Simulation summary

Q: What does LAK give for MgGeNP in P3m1 (+1% uniaxial strain along [11-20])?
A: The CBM effective mass is 0.33 m_0.

Q: What does PBE0@PBE give for Y₂O₃ in P2₁/m (+0.75% equibiaxial strain in (010))?
A: The theoretical Eg is 5.31 eV.
When unstrained Y2O3 (Ia-3) is measured, the band gap is 5.6 eV (approximate).